{"compound": "ZrTiSe2Te2", "system": "sheet, +1.5% biaxial strain in its plane", "method": "DFT-r2SCAN", "lowest optical phonon at the zone centre (negative if imaginary) [cm⁻¹]": -67.22}
{"compound": "AlB3N3Sb", "space_group": "Pmm2", "method": "PBE+D3(BJ)", "lowest optical phonon at the zone centre (negative if imaginary) [cm⁻¹]": -201.3}